DFT results

According to HSE06, a BaBi$_2$O$_6$(10$\bar{1}$1) slab [P$\bar{3}$1m] (11.1 Å thick film) has an electron affinity of 5.15 eV.
At the PET-OMAD-S+D3(BJ) (machine-learned potential) level, an InGa$_2$B$_2$P$_5$(11$\bar{2}$0) slab [R3m] (5.4 Å thick film) (remark: doubtful: the cells may differ in a second way, such as a distortion that only some of them made, so their differences needn't come from the stated change) shows a surface energy of 0.87 J/m².
According to r2SCAN, a neutral In antisite on the Zn site in Rh$_2$ZnIn$_5$ [P4$_2$/m] (32-site supercell) has a density of states within about 0.4 eV of the Fermi level of 0.312 states/eV per atom.
At the HSE06 level, neutral O in an interstitial position in SnGe$_2$Te$_3$ [P3m1] (24-site supercell, all Δμ = 0 relative to the elemental phases) (remark: doubtful: it includes the strain energy of another functional's geometry) shows a defect formation energy of -0.27 eV.
According to r2SCAN+D3(BJ), RhCu$_3$Al$_6$ [P3m1] (remark: doubtful: it includes the strain energy of another functional's geometry) has an energy of formation of -0.43 eV per atom.
According to GAM, a substitutional Se impurity at the S site (next to 1 Ag, 3 Ba and 2 Bi) in Ba$_2$Ag$_5$BiS$_6$ [C2/m] (sublattice concentration 1/18) (remark: doubtful: it includes the strain energy of another functional's geometry) has a substitution energy of 0.18 eV.
According to HSE12s, the (010) surface of PbSnSSe [P21/m] (6.3 Å film) has a calculated smallest direct gap of 1.323 eV.
According to PBEsol, the neutral F vacancy in CsHgAlF$_6$ [P312] (27-site supercell) has a net spin moment of the cell of 1 μB and a largest spin moment on one atom of 0.286 μB.
According to optB88-vdW, a calcium peroxide(001) slab [Immm] (9.1 Å thick film) has an ionization potential of 4.21 eV.
At the HSE06 level, Sr$_3$Bi$_2$O [Cmcm] shows a calculated band gap of 0.00 eV.
At the HSEsol level, an ordered Mg$_{0.5}$Cd$_{0.5}$S(100) slab [Pna2$_1$] (3.5 Å thick film) shows a calculated band gap of 3.80 eV.
At the MACE-MPA-0 (machine-learned potential) level, Cu4MoWSe8 [I-4m2] (remark: doubtful: it includes the strain energy of another functional's geometry) shows an energy of mixing from Cu2MoSe4 and Cu2WSe4 in the P-42m structure of 1.874 meV/atom.
According to PBEsol, a neutral C-on-N antisite in AgNCO [R-3] (24-atom cell, from the pure elements) has a defect formation energy of 0.79 eV.
At the MACE-MPA-0 (machine-learned potential) level, LiRuO$_3$ [C2/m] shows a shear modulus (Hill average) of 31.98 GPa, a Young's modulus (Hill average) of 83.14 GPa and a Poisson's ratio (Hill average) of 0.300.
At the mBEEF level, Cs$_4$RhO$_4$ [C2/m] (remark: doubtful) shows a mean electron mass of 3.48 electron masses.
According to AM05, a substitutional B impurity at the C site (site 1 of 2) in Ti$_4$AlC$_3$ [P6$_3$/mmc] (B doping level: 16.7%) has a density of states within about 0.4 eV of the Fermi level of 0.387 states/eV per atom.
At the r2SCAN level, the neutral O vacancy in LuVNO [P4/mmm] (32-site supercell, all Δμ = 0 relative to the elemental phases) shows a defect formation energy of 5.94 eV.
According to PBEsol, an Y$_6$AuAg$_5$(001) slab [P2/m] (15.2 Å thick film) has a density of states within about 0.2 eV of the Fermi level of 0.807 states/eV per atom.
According to PBEsol, Hf$_6$CoPt [Pm$\bar{3}$] has a calculated band gap of 0.00 eV.
At the HSE06+D3 level, a 2D form of ordered MoS$_{0.5}$Se$_{1.5}$ [Pmc2$_1$] (2L) shows a cleavage energy of 0.37 J/m².
According to PBEsol, RuCo4Ni [Amm2] has a bulk modulus of 252 GPa.
According to HISS, Cs$_5$F$_4$Cl [C2/m] has a mean electron mass of 0.43 electron masses.
At the HSE12 level, a barium tin oxide(11$\bar{2}$0) slab [R$\bar{3}$] (5.7 Å thick film) shows an electron affinity of 2.13 eV. As measured, BaSnO3 (Pm-3m) has an electron affinity of 3.91 eV.
According to r2SCAN, a ScZrTe(001) slab [P4/nmm] (7.9 Å thick film) has a density of states within about 0.2 eV of the Fermi level of 1.467 states/eV per atom.
According to r2SCAN, a substitutional Mg impurity at the Co site in Co$_3$Si [P6$_3$/mmc] (sublattice concentration 1/18) has a substitution energy of 0.86 eV.
At the r2SCAN level, Ta$_3$GaC [Cmcm] shows a lattice constant a of 3.234 Å, a lattice constant b of 10.78 Å and a lattice constant c of 8.362 Å.
According to r2SCAN+rVV10+SOC, P substituting for Sb (site 2 of 4) in In5AlAs2Sb4 [P1] (1 in 12) (remark: doubtful: it includes the strain energy of another functional's geometry) has a substitution energy of -0.29 eV.
According to BEEF-vdW, Sb substituting for Sn in ScAgSn [P63mc] (1 in 12) (remark: doubtful: it includes the strain energy of another functional's geometry) has a substitution energy of -0.10 eV.
According to PBEsol, the (100) surface of HoRh2B2C [I4/mmm] (3.7 Å film) (remark: not the ground state) has a spin polarisation near the Fermi level of -57.51 % and a largest spin moment on one atom of 3.596 μB.
According to TM, a (10$\bar{1}$0)-cut slab of MgCd$_3$Zn$_2$S$_6$ (~12 Å thick ({11-20} of the parent hexagonal lattice), outermost S replaced by Te) has an electron affinity of 3.67 eV.
According to r2SCAN+D3(BJ), Si substituting for Se in tetradymite-type Bi2Te2Se [R-3m] (1 in 7) has a substitution energy of 3.26 eV.
According to PET-OMat-S (machine-learned potential), the (11-20) surface of Ir2Rh7 [P-31m] (4.6 Å film) has a surface energy of 2.41 J/m².